Simulation summary

At the DFT-r2SCAN level, F substituting for N (next to 2 Hf, 3 Nb and 1 Zr) in HfZrNb2N4 [C2/m] (12.5% F) shows a cell length b of 3.204 angstrom, a c of 5.584 angstrom, an average of the 6 shortest interatomic distances from the doping site of 2.475 angstrom and a relative variation of the volume per atom of 2.729 %.
According to DFT-r2SCAN, the neutral K vacancy (site 2 of 2) in Cl$_{4}$CsK$_{2}$Rb [P2/m] (relative to the pure elements, supercell of 32 atoms) has a formation enthalpy of 5.89 eV.